DFT results

r2SCAN+rVV10 gives a short-circuited Pt(111)/Hf$_{0.5}$Zr$_{0.5}$O$_{2}$(111)/Pt(111) capacitor with the film in the ferroelectric Pca2_1 phase (6 cation planes thick, ordered alloy, fcc Pt strained to fit the film, abrupt single-domain model, polarization counted from cubic fluorite, with 1/2 O removed and 1/2 N added for each outermost cation at its top interface, polarized away from the top interface, at the interface that the polarization points away from) (remark: not checked against measurements) a number of contacts per unit area between film Zr and electrode Pt atoms of 13.3 per nm², a min. contact length (film Zr to electrode Pt) of 2.98 Å and an average length of interfacial contacts between Zr atoms of the film and Pt atoms of the electrode of 3.35 Å.